{"compound": "Al6N2P2SbAs", "space_group": "No. 1", "method": "optB88-vdW", "remark": "doubtful: it includes the strain energy of another functional's geometry", "mixing energy relative to Al3NPSb and Al3NPAs in the Cm structure [meV/atom]": 10.44}